First-principles data

MACE-MPA-0 (machine-learned potential) gives TiW [Pm-3m, No. 221] an energy of mixing from W and Ti in the Im-3m structure of 42.94 meV/atom.